Calculated properties

With r²SCAN+rVV10//rev-vdW-DF2, we obtain for the reaction Al(CH3)2(Cp)* → Al(CH3)(Cp)* + CH3* on Al-terminated D023-ZrAl3(110) (remark: the same calculation in rev-vdW-DF2 missed its lab check; the saddle has no imaginary mode on a rigid slab; the top lies below the separated reactants or products) a forward activation barrier from the adsorbed reactant of 0.02 eV and a transition-state energy referenced to the vapour-phase reactant of -1.57 eV.

With ωB97M-V/C-PCM//B3LYP-D4, we obtain for F⁻-induced Si–N bond scission in SiF3-NHSi(OH)3 (a cluster representing silicon nitride) in water (with 3 extra explicit water molecules and 1 M etchant, via an associative route) (remark: this method missed its lab check) a ΔG of the reactant complex vs. separated reactants (25 °C) of 5.7 kJ mol⁻¹, an activation free energy from the separated reactants to the first transition state (Si–F bond formation) at 25 °C of 14.2 kJ mol⁻¹, a Gibbs free energy at 25 °C of adduct intermediate Int1 referenced to the infinitely separated reactants of -42.4 kJ mol⁻¹, a Gibbs free energy change ΔG on going from the separated reactants to the second TS (Si–O bond formation) at 25 °C of -9.0 kJ mol⁻¹, a ΔG(IM2) relative to isolated reactants (adduct, T = 25 °C) of -12.6 kJ mol⁻¹ and a free energy at 25 °C of the third activated complex (2 hydrogen transfers) with the separated reactants taken as zero of 7.0 kJ mol⁻¹.